{"formula": "Hg5SSe3Te", "sg": "Imm2", "xc": "r2SCAN", "heat of formation [eV per atom]": -0.23}